At the PBE0-D3(BJ) on r2SCAN+rVV10 geometries level, one H2 molecule in amorphous-phase SiO₂ (remark: not checked against measurements; a learned potential made the glass; in some cells one of the path's saddles is unconfirmed, so the barrier may be too low) shows a median permeation activation energy EP (5 cells, maximum along the most favorable pathway through the glass, measured from the free gas) of 0.26 eV and a 5-cell median of the bottleneck energy on the easiest diffusion path through the glass, relative to the most stable site of 0.41 eV.